DFT results

Formula  Space group  Case  Theory  Remark  Result
V2Cu3Ni3  Pmmm  +3.6% uniaxial strain along [010], other dimensions held  PET-OMat-S (machine-learned potential)  doubtful: it relaxed to a cell whose proportions differ from the given one's by over 8%  energy relative to the unstrained cell 9.816 meV/atom; uniaxial stress, positive in tension 7.039 GPa
gamma-HZr  -  (001)-plane biaxial strain: +1.6%, cell clamped out of plane  PET-MAD-S 1.6 (machine-learned potential)  -  energy relative to the unstrained cell 4.128 meV/atom; mean in-plane stress, positive in tension 3.063 GPa